Computed values

Task: estimate the HSE06 result for a twin boundary parallel to (-301) in β-phase Ga2O3 (remark: not checked against measurements).
Answer: GB energy 1.044 J m⁻²

Q: What does r2SCAN+rVV10 with HSE06 band edges give for a Mg interstitial defect (Mg_i) in 2H-WS2 (remark: a lower state may be missing; may be too deep; a charge may not be stable; only probably shallow)?
A: The transition level ε(+/0) measured from the VBM is 1.46 eV and the transition level ε(+/0) measured down from the CBM is 0.12 eV.